formula & symmetry & functional & result \\
\hline
Y$_{3}$In & Immm & r²SCAN & ΔE$_{f}$ -0.33 eV/atom \\
YGaI & P$\bar{3}$m1 & r2SCAN+rVV10 & E$_{F}$-referenced center of mass of the occupied I 5p partial DOS -4.06 eV \\
ErMoB4 & Pbam & r²SCAN & mean atomic volume 10.4 Å³ per atom \\
CrBe$_{12}$ & I4/mmm & r²SCAN & Cr-3d N(E$_{F}$) per eV per Cr atom 0.81 \\